Task: estimate the one-shot HSE06 on r2SCAN+rVV10 orbitals and geometries result for a free-standing (111) slab of cubic (Fm-3m) ZrO2 with 5 cation layers (with 2 × (O replaced by NH) on each face per 45 Å² cell) (remark: not checked against measurements).
Answer: E_rel of the parent crystal (reference: bulk monoclinic P21/c) 174.4 meV per cation